Calculated properties

Calculations on near-interface H interstitial in the o-Hf0.5Zr0.5O2(100)/a-SiO2 stack (on the a-SiO2 side, 1.8 Å from interface 1, bonds: 1 O at charge +1, 1 Si at charge -1) with HISS (remark: one site in one model; shallow levels aren't counted) yield a preferred charge state with EF at the top of the valence band of orthorhombic Hf0.5Zr0.5O2 of 1 e and a q_stable at EF = E_CBM of orthorhombic Hf0.5Zr0.5O2 of -1 e. Calculations on a Zn atom (neighbours O at 1.85, 1.88 and 1.89 Å; nearest metal Zn at 2.73 Å; 2.55 Å from the defect) at an O vacancy with two H 3.0 Å away (charge +1; as H2; the missing O was bonded to 1 Ga and 2 Zn; the metals nearest to the vacant site are Ga at 1.8 Å, Zn at 2.6 Å, Zn at 2.8 Å, In at 3.1 Å and Ga at 3.7 Å) in amorphous InGaZnO4 of low density (4.75 g/cm³) with LAK on r²SCAN geometries (remark: a learned potential made the glass; the structure isn't a minimum in HSE06; this form is never the stable one in HSE06) yield a Ns↑ − Ns↓ in the atom's PAW sphere of -0.002 electrons, a p component of the local spin magnetization in the PAW sphere of 0.002 electrons and a net spin of d character in the atom's projector augmented-wave sphere of 0.009 electrons. Calculations on the reaction MoO2Br2* + Al* → MoO2Br* + AlBr* on Mo(321) precovered with 5.4 Al per nm² (1.11 nm² cell) with r²SCAN+rVV10//rev-vdW-DF2 (remark: the same calculation in rev-vdW-DF2 missed its lab check on clean surfaces' barriers; it may split as it lands) yield an Ea relative to separately adsorbed reactants of 0.40 eV. With LAK on r²SCAN geometries, we obtain for a Zn atom (bonded to 5 O; 2.09 Å from the defect) at an O vacancy (charge +2; the missing O was bonded to 1 In and 3 Zn; nearest metals Zn at 2.0 Å, Zn at 2.1 Å, Zn at 2.5 Å, In at 2.8 Å and In at 2.9 Å) in a-InZnO (In:Zn = 1:2) (remark: such values missed their lab check; a learned potential made the glass; includes a lasting rearrangement of the glass) a ⁶⁷Zn quadrupole coupling constant (C_Q) of 17.7 MHz. With r²SCAN+rVV10, we obtain for the band of the bend of OH bonded to two Hf (the 5th highest in wavenumber of 7 such; 2 modes per cell) at the reacting site after the step O-HfCl3* + H2O → O-HfCl2(OH)* + HCl (earlier: HfCl4 binds at O-H and loses Cl as HCl) on a-HfO2 surface at a coverage of 6.7 OH/nm² (in-plane cell area of 1.2 nm²) (remark: not checked against measurements; one small patch, and a learned potential made the glass; the product may have lower forms) an absolute IR intensity A per cell (E-field perpendicular to the surface) of 56 km/mol. Calculations on an H atom (neighbours In at 1.80 Å (which has 4 O), In at 1.93 Å (5 O); nearest O at 2.66 and 2.67 Å) at an O vacancy holding two H (charge 0; as two H on metals; the missing O was bonded to 3 In; nearest metals In at 1.9 Å, In at 2.1 Å, In at 2.3 Å, In at 3.1 Å and Ga at 3.4 Å) in amorphous In-Ga-Zn oxide (In:Ga:Zn = 2:1:1) with LAK on r²SCAN geometries (remark: such values missed their lab check, which had only other elements; a learned potential made the glass) yield a quadrupolar coupling C_Q(²H) of 0.070 MHz and an electric-field-gradient (EFG) asymmetry η of 0.20. Calculations on the etch step *OH + *OH → *O + H2O(g) (H2O forming from OH and a neighbouring OH; once the site has reacted with 2 HF) on bare monoclinic ZrO2(001) slab (simulation cell of 1.07 nm²) with HSE06-D3(BJ)//r²SCAN+rVV10 (remark: not checked against measurements; a better way to the gas may need less; the surface is metastable, as it has a lower form) yield a desorption energy E_des of the volatile product of 1.38 eV. Calculations on the formation of H2SO4 and Si(GeH3)3(OGeH3) from S(O)2(OH)(OOH) and Si(GeH3)4 in aqueous solution (in pure water, 1 M undissociated molecules, continuum solvation only) with ωB97M-V/SMD//B3LYP-D4 (remark: checked against only a few measurements) yield a reaction Gibbs energy ΔrG at 25 °C of -421.4 kJ mol⁻¹ and a ΔE_rxn (electronic) of -422.5 kJ mol⁻¹. Calculations on an O atom (bonded to 1 In and 2 Ga; 3.71 Å from the defect) at interstitial H (charge -1; as H on metal; nearest metals Zn at 1.7 Å, In at 1.8 Å, In at 2.6 Å, In at 3.3 Å and Ga at 3.7 Å) in a-InGaZnO (In:Ga:Zn = 3:2:1) with HSE06 on r²SCAN geometries (remark: such values missed their lab check; a learned potential made the glass; usually not the lowest form at this charge) yield a ¹⁷O quadrupolar coupling constant C_Q of 4.82 MHz. Calculations on solute Sc atoms in titanium nitride TiN (Fm-3m) (element-rich limits at μi = μi(pure element) or where a vacancy formation energy reaches zero, other compounds neglected) with RPBE on r²SCAN geometries (remark: the same calculation in r2SCAN missed its lab check) yield a Q (V_Ti mechanism, equilibrium, Ti-rich, from the most stable site) of 5.34 eV and an equilibrium activation energy for diffusion by the Ti vacancy mechanism, relative to its most stable site (N-rich limit) of 3.57 eV. Calculations on an O atom (bonded to 1 Si at 1.69 Å, 1 Al at 1.84 Å and 1 Ta at 2.23 Å; bonded to the added Si; 2.1 Å into the amorphous Al2O3 from the electrode's outer plane) at Si on Al's site (2.9 Å into the amorphous Al2O3 from the electrode's outer plane) in a stack of TaN(001)–amorphous Al2O3–TaN(001) junction with O added at an areal density of 4.8 nm⁻² with r²SCAN ΔSCF (remark: atoms' shifts narrowly missed their lab check; one small model of the interface; the stack has a lower, rebuilt form; the oxide's binding energies are probably too high) yield a Fermi-level-referenced O 1s binding energy (calibrated with one measured line) of 532.60 eV. With harmonic transition-state theory on optB88-vdW//rev-vdW-DF2, we obtain for AlH2Cl* dissociating to AlHCl* + H* on Al/Cu-terminated θ-CuAl2(101) (remark: the same calculation in rev-vdW-DF2 missed its lab check on barriers) a log10 k_fwd (s⁻¹) at 200 °C of 11.1, a log10 k_fwd (s⁻¹) at 300 °C of 11.4, a log10 k_fwd (s⁻¹) at 400 °C of 11.7, a log10 of the backward rate constant in site⁻¹ s⁻¹ at 300 °C and unit coverages of 10.0 and a log10 of the reactive sticking probability at 300 °C of 0.0. With TASK on r²SCAN geometries, we obtain for 3C-SiC (F-43m) containing 3.0×10²¹ cm⁻³ of substitutional Pb_C (6.25% of the C sublattice) (neutral dopants in a periodic supercell, undoped r2SCAN lattice parameters, without SOC) (remark: not checked against measurements; the doped cell is a semimetal; the valence band edge is ill-defined) a doping-induced shift of the lowest VBM-derived level of -0.636 eV, a spectral weight w of the lowest-lying state split from the VB edge of 60 %, an energy shift upon doping of the second-lowest component of the split valence band maximum of 1.502 eV and a spectral weight w of the second-lowest-lying state split from the VB edge of 32 %. With HSE06 at r²SCAN's lattice, we obtain for the N interstitial (N(i)) in β-SiC (3C polytype, charge -1, C1 symmetry, local vibrational mode: the highest of 2) a harmonic vibrational frequency of 1392 cm⁻¹. With r²SCAN ΔSCF on HSE06 geometries, we obtain for a Hf atom (bonded to 4 O at 1.95 to 2.09 Å and 2 F at 2.11 to 2.24 Å; bonded to the added F; 0.6 Å into the amorphous HfO2 from the interface) at an O vacancy with added 2 F (charge 0; 0.8 Å into the amorphous HfO2 from the interface) in a stack of amorphous HfO2 on amorphous SiO2 (remark: atoms' shifts narrowly missed their lab check; one small model of the interface; includes a wider rearrangement of the stack; the frozen core made Hf's shifts 21% too large in test molecules) a XPS binding-energy shift of Hf 4f from the same atom's defect-free value of 0.62 eV. With RPBE on rescaled rev-vdW-DF2 geometries, we obtain for Rh in place of one Ta atom 2.2 Å below the Ta(110) surface (remark: the same calculation in rev-vdW-DF2 missed its lab check on pure metals) a substitutional energy of Rh at the Ta site (μ_Rh and μ_Ta from the pure solids) of -0.88 eV and a segregation energy relative to the equivalent site 4.6 Å below the surface (negative if this site is favored) of 0.44 eV. With HSE06 on r²SCAN geometries, we obtain for a Ga atom (bonded to 5 O at 1.87 to 2.22 Å) in amorphous In-Ga oxide (In:Ga = 1:2) (defect-free, quenched sample 3) (remark: such values missed their lab check; a learned potential made the glass) a C_Q (e²qQ/h) of ⁷¹Ga of -18.6 MHz. With r²SCAN + T-matrix and Boltzmann transport, we obtain for substitutional Ru on the In site (Ru(In)) in bixbyite In2O3 (Ia-3) (S6 In site, charge state +2, 3 unpaired electrons, phonon scattering by free carriers neglected) (remark: this method missed its lab check on dopants that give free carriers; the defect's scattering is probably a little low; leaves out scattering by the defect's spin or reorientation; the change in the bonds probably reaches beyond the atoms calculated) a n_defect for a 10% reduction in κL at 300 K of 1.4e+20 per cm³. Calculations on a complex of substitutional Zr on the Al site and substitutional N on the O site (Zr(Al)–N(O)) in α-Al2O3 (R-3c) (charge +1, spin 1/2, about C1 symmetry, nucleus: N with 3 Al at 1.91 to 2.05 Å and 1 Zr at 2.18 Å, part of the defect and with the most spin) with hybrid DFT (HSE06) yield an a_iso(¹⁴N) of 21.9 MHz, a ¹⁴N anisotropic hyperfine constant b (A∥ = a + 2b) of 37.9 MHz, a ¹⁴N nuclear quadrupole coupling constant of 5.97 MHz, an EFG asymmetry (Vxx − Vyy)/Vzz of 0.11, a net unpaired spin inside the atomic Voronoi polyhedron of 0.818 electrons and a Ns↑ − Ns↓ in the atom's PAW sphere of 0.018 electrons. With r²SCAN molecular dynamics, we obtain for the recoil ejection of O from the surface of rearranged form of fluorinated wurtzite ZnO(10-10), with F (1.34 nm² slab at 0 K, O launched at 7.915 eV along the outward normal from 1.75 Å below the top atom, 4 bonds to substrate Zn, single run) a potential energy gain after 73.95 fs of 6.93 eV and a potential energy gain after 94.95 fs of 6.96 eV. With HSE06 on r²SCAN geometries, we obtain for an In atom (bonded to 5 O at 2.10 to 2.28 Å) in a-InGaZnO (In:Ga:Zn = 2:1:3) (defect-free, melt-quenched sample 7) (remark: such values missed their lab check, which had only other elements; a learned potential made the glass) a ¹¹⁵In quadrupolar coupling constant C_Q of 185 MHz. With r²SCAN-D4/SMD//B3LYP-D4 with no outer waters, we obtain for the aqueous conversion of [In(C2HO4)(H2O)5]²⁺ (octahedral, singlet, ligand bound by 1 carboxyl O, protonated at carboxyl O) to [In(C2HO4)(H2O)4]²⁺ (octahedral, singlet, ligand bound by 2 carboxyl O, protonated at carboxyl O) (balanced by liquid water; ligand, in any protonation state: oxalate) (remark: not checked against measurements) a standard-state Gibbs free energy change (25 °C) of 3.4 kJ mol⁻¹. Calculations on adsorbed NF3 on clean MgO(100) (undissociated, 0.71 molecules/nm²) with r²SCAN+rVV10 (remark: at best metastable, as a reacted form is lower in r2SCAN+rVV10) yield a shortest adsorbate–surface N–Mg distance of 2.49 Å and a largest change in F-N bond length on adsorption of -0.005 Å. Calculations on an O atom (bonded to 2 In and 2 Zn; 3.41 Å from the defect) at an O vacancy with one H 4.2 Å away (charge -1; as H on metal; the missing O was bonded to 1 In and 2 Ga; the metals nearest to the vacant site are Zn at 1.7 Å, In at 1.8 Å, In at 2.3 Å, In at 2.4 Å and Ga at 3.5 Å) in a-InGaZnO (In:Ga:Zn = 4:1:1) with LAK on r²SCAN geometries (remark: such values missed their lab check; a learned potential made the glass; metals trap two of the electrons, and in HSE06 such forms are almost never as stable as charge +1) yield a ¹⁷O quadrupolar coupling constant C_Q of 2.49 MHz.